tetragonal strontium titanate, Ir at the Ti position, charge 0, spin 1/2, about C1 symmetry, nucleus: Ti with 6 O at 1.88 to 2.03 Å, 3.91 Å from the atom with the most spin, mean of 2 alike by r2SCAN on HSE06 geometries (remark: not checked against measurements; some of the distortion may be the host's own) => ⁴⁷Ti quadrupolar coupling constant -6.08 MHz
wurtzite AlN (P63mc), Ti on Al's site next to Zr on Al's site, charge +1, spin 1/2, about Cs symmetry, nucleus: Ti with 4 N at 1.94 to 2.07 Å, part of the defect and with the most spin by PBEsol on HSE06 geometries (remark: not checked against measurements) => ⁴⁷Ti quadrupolar coupling constant -22.9 MHz
monoclinic zirconia (P2_1/c), complex formed by Ti at the Zr position and Sc at the Zr position, charge 0, spin 1/2, about C1 symmetry, nucleus: Ti with 7 O at 1.81 to 2.44 Å, part of the defect, 4.21 Å from the atom with the most spin by HSE06 hybrid DFT (remark: not checked against measurements; a lower, rearranged state exists) => ⁴⁷Ti quadrupolar coupling constant 20.4 MHz, quadrupolar asymmetry parameter ηQ 0.46